{"compound": "Sn₂Pd₇Zr", "space_group": "No. 139", "method": "r2SCAN meta-GGA", "intraband plasma frequency [eV]": 3.99, "rms Fermi velocity ⟨v_F²⟩^(1/2) [×10⁵ m/s]": 6.10, "ρ0 × λ [×10⁻¹⁶ Ω m²]": 20.2, "minimum plasma frequency [eV]": 3.64, "Drude plasma energy (maximum over directions) [eV]": 4.15, "ρ × λ (best axis) [×10⁻¹⁶ Ω m²]": 18.3}
{"compound": "Cu₃La₂Si", "space_group": "No. 69", "method": "r2SCAN meta-GGA", "intraband plasma frequency [eV]": 2.91, "rms Fermi velocity ⟨v_F²⟩^(1/2) [×10⁵ m/s]": 3.26, "ρ0 × λ [×10⁻¹⁶ Ω m²]": 21.5, "minimum plasma frequency [eV]": 2.44, "Drude plasma energy (maximum over directions) [eV]": 3.35, "ρ × λ (best axis) [×10⁻¹⁶ Ω m²]": 17.6}
{"compound": "CuZnP", "space_group": "R3m", "method": "r2SCAN meta-GGA", "intraband plasma frequency [eV]": 1.42, "rms Fermi velocity ⟨v_F²⟩^(1/2) [×10⁵ m/s]": 3.96, "ρ0 × λ [×10⁻¹⁶ Ω m²]": 103, "minimum plasma frequency [eV]": 1.22, "Drude plasma energy (maximum over directions) [eV]": 1.50, "ρ × λ (best axis) [×10⁻¹⁶ Ω m²]": 88.9}
{"compound": "InAu₆Pd₁₂", "space_group": "No. 148", "method": "r2SCAN meta-GGA", "intraband plasma frequency [eV]": 3.45, "rms Fermi velocity ⟨v_F²⟩^(1/2) [×10⁵ m/s]": 2.80, "ρ0 × λ [×10⁻¹⁶ Ω m²]": 16.4, "minimum plasma frequency [eV]": 2.99, "Drude plasma energy (maximum over directions) [eV]": 4.21, "ρ × λ (best axis) [×10⁻¹⁶ Ω m²]": 11.3}
{"compound": "Nb₅S₂", "space_group": "No. 139", "method": "r²SCAN+rVV10", "intraband plasma frequency [eV]": 3.85, "rms Fermi velocity ⟨v_F²⟩^(1/2) [×10⁵ m/s]": 3.67, "ρ0 × λ [×10⁻¹⁶ Ω m²]": 15.6, "minimum plasma frequency [eV]": 2.75, "Drude plasma energy (maximum over directions) [eV]": 4.30, "ρ × λ (best axis) [×10⁻¹⁶ Ω m²]": 12.8}
{"compound": "La3Au9Ga2", "space_group": "Immm", "method": "r2SCAN meta-GGA", "intraband plasma frequency [eV]": 3.58, "rms Fermi velocity ⟨v_F²⟩^(1/2) [×10⁵ m/s]": 4.46, "ρ0 × λ [×10⁻¹⁶ Ω m²]": 18.8, "minimum plasma frequency [eV]": 2.82, "Drude plasma energy (maximum over directions) [eV]": 4.28, "ρ × λ (best axis) [×10⁻¹⁶ Ω m²]": 14.1}
{"compound": "Y8GeSi3Se4", "space_group": "R-3m", "method": "r2SCAN meta-GGA", "intraband plasma frequency [eV]": 1.93, "rms Fermi velocity ⟨v_F²⟩^(1/2) [×10⁵ m/s]": 5.09, "ρ0 × λ [×10⁻¹⁶ Ω m²]": 72.0, "minimum plasma frequency [eV]": 1.72, "Drude plasma energy (maximum over directions) [eV]": 2.02, "ρ × λ (best axis) [×10⁻¹⁶ Ω m²]": 66.0}
{"compound": "Sc6Pd5", "space_group": "Cmmm", "method": "r2SCAN meta-GGA", "intraband plasma frequency [eV]": 4.17, "rms Fermi velocity ⟨v_F²⟩^(1/2) [×10⁵ m/s]": 4.76, "ρ0 × λ [×10⁻¹⁶ Ω m²]": 14.3, "minimum plasma frequency [eV]": 3.78, "Drude plasma energy (maximum over directions) [eV]": 4.56, "ρ × λ (best axis) [×10⁻¹⁶ Ω m²]": 12.0}